First-principles data

Calculations on a (100) slab of Pd$_3$Ag$_4$ in #71 (4.2 Å film) with PBEsol yield a WF of 4.6 eV. With PBEsol, we obtain for the (11-20) surface of SrAg2Te2 in P-3m1 (6.9 Å film) an ionisation energy of 4.3 eV. Calculations on the (100) surface of Zr3TiN4 in I4/mmm (11.2 Å film) with r2SCAN+SOC yield a specific surface energy of 1.5 J/m². With rev-vdW-DF2, we obtain for Pd$_2$AuBi$_4$ in #166 a mean density of states in a window of roughly ±0.4 eV centred on E$_F$ of 0.421 states/eV per atom. With PBEsol+D3(BJ), we obtain for a (110) slab of NaCuC$_2$ in #123 (7.9 Å film) (remark: doubtful: it includes the strain energy of another functional's geometry) a specific surface energy of 0.4 J/m². Calculations on K$_2$BiSbS$_2$Se$_2$ in #8 with PET-MAD-S 1.6 (machine-learned potential) yield a B$_0$ of 22 GPa. Calculations on a (010) slab of CaMnF$_6$ in #12 (8.6 Å film) with HSEsol (remark: doubtful: it includes the strain energy of another functional's geometry) yield a specific surface energy of 0.6 J/m². Calculations on a (100) slab of Ca$_3$Ag$_2$Zn in #65 (5.1 Å film) with rev-vdW-DF2 yield a WF of 2.9 eV. With PBEsol, we obtain for Ga$_2$Al$_2$B$_3$As$_7$ in #119 an E$_f$ of 0.0 eV/atom. With PBEsol, we obtain for a (110) slab of iron tetranitride (FeN$_4$) in #2 (5.3 Å film) a specific surface energy of 2.0 J/m². Calculations on Ru$_3$NiAl$_6$ in #38 with PBEsol yield a mean density of states in a window of roughly ±0.2 eV centred on E$_F$ of 0.370 states/eV per atom, an arithmetic mean of the Voigt and Reuss shear moduli of 88.90 GPa, an E$_{VRH}$ of 228.8 GPa, a Poisson's ratio from the Hill-averaged bulk and shear moduli of 0.287, a polycrystalline P-wave velocity of 6.742 km s⁻¹ and a polycrystalline transverse sound velocity of 3.684 km s⁻¹. With PBEsol, we obtain for Zr$_4$C$_2$SbS in #187 a mean density of states in a window of roughly ±0.4 eV centred on E$_F$ of 0.371 states/eV per atom.